Simulation summary

When Pb substituting for Ga in LaIr2Ga2 (I4/mmm) (1 of 10 replaced) is calculated with DFT-HSE06, the substitution energy E_sub is 1.7 eV.
When a neutral Y vacancy defect in ordered Cs0.5Rb0.5YSe2 (P-6m2) (32-atom supercell) is calculated with DFT-PBEsol, the highest spin moment of any atom is 0.348 μ_B.
When Si substituting for Al (site 1 of 3) in ZrGa2-type TiAl2 (1 of 24 replaced) is calculated with DFT-PBEsol, the substitution energy E_sub is -0.2 eV.
We ran DFT-HSE06 on BaPt2GeBi(100) (P2_1/m) (4.8 Å thick layer) and found that its E_vac − E_F is 3.0 eV.
We ran DFT-PBEsol on a neutral Tl vacancy defect in NaLa2TlTe4 (P2/m) (pure-element reservoirs, 32-atom supercell) and found that its energy of formation is 1.4 eV.
We ran r2SCAN+SOC on Ca2PtAu (Amm2) and found that its density of states N(E) averaged over approximately E_F ± 0.4 eV is 0.379 states/eV per atom.
When SrAg6F8 (R-3) is calculated with HSE12s, the calculated maximum gap around the Fermi energy is 2.618 eV and the calculated highest occupied to lowest unoccupied eigenvalue gap is 2.618 eV.
We ran DFT-HSE06 on MgO (Ibam) and found that its calculated maximum gap around the Fermi energy is 4.826 eV and its calculated highest occupied to lowest unoccupied eigenvalue gap is 4.826 eV. In experiments on MgO (rock-salt, Fm-3m), the band gap is 7.8 eV (approximate).
When Ba3Rh2BiO9 (P-3m1) is calculated with DFT-r2SCAN, the highest spin moment of any atom is 0.818 μ_B.
We ran DFT-r2SCAN on BaCu4O4 (P4/nbm) and found that its density of states N(E) averaged over approximately E_F ± 0.4 eV is 0.590 states/eV per atom, its spin polarization P close to the Fermi level is -37.70 % and its highest spin moment of any atom is 0.378 μ_B.
When Br substituting for Te (site 3 of 3) in Sc5GeTe5 (P-1) (1 of 15 replaced) is calculated with DFT-r2SCAN, the substitution energy E_sub is -0.2 eV.
We ran DFT-r2SCAN on a neutral Ti vacancy defect (site 1 of 2) in Ti2Ta2CoAl7 (Imm2) (24-atom supercell) and found that its density of states N(E) averaged over approximately E_F ± 0.4 eV is 0.449 states/eV per atom, its spin polarization P close to the Fermi level is -6.45 %, its total spin moment m_s of the cell is 2.881 μ_B and its highest spin moment of any atom is 1.557 μ_B.
When the (10-10) surface of Au3Bi5Sb (P31m) (11.7 Å film) is calculated with DFT-r2SCAN, the E_vac − E_F is 4.1 eV.
We ran DFT-HSE06 on ordered AlAs0.4Sb0.6(010) (Cm) (4.2 Å thick layer) and found that its calculated E_gap is 2.2 eV.
When Li3AgLu4Te8 (P-3m1) is calculated with PET-MAD-S 1.6 (machine-learned potential), the bulk modulus B is 40 GPa.
When the (100) surface of Li2BaGeO4 (I-42m) (13.4 Å film) is calculated with DFT-r2SCAN, the γ_surf is 0.9 J/m^2.